First-principles data

At the r2SCAN level, Nb migration by the interstitial mechanism in RuSi (space group Pm-3m) (remark: not checked against measurements) shows a ΔE (true interstitial − most stable form, on a host atom's site) of 1.76 eV.